Computed values

[transition-state theory on rev-vdW-DF2//r²SCAN+rVV10] amorphous SiO2 film surface with an areal OH density of 4.1/nm², reaction O-H* + Si3H8 → O-SiH2(SiH3)* + SiH4, 1.45 nm² cell, gas at 10 Pa (remark: this method missed its lab check on sticking probabilities; one patch of a glass that a learned potential made; the slab has a lower form; with estimated vibrations): log10(k/s⁻¹) from the adsorbed state at 250 °C = -4.8
[transition-state theory on optB88-vdW//r²SCAN+rVV10] NH2/NH-terminated a-Si3N4 (4.3 and 4.3 groups/nm², respectively) following N–H* + MoOF4(g) → N–MoOF3* + HF(g), reaction MoOF3* + H2 → MoHF3(OH)*, 1.16 nm² cell, gas at 10 Pa (remark: not checked against measurements; its edge-sharing tetrahedra may be unusually reactive; one patch of a glass that a learned potential made; the slab has a lower form; with estimated vibrations): log10(k/s⁻¹) from the adsorbed state at 250 °C = -10.1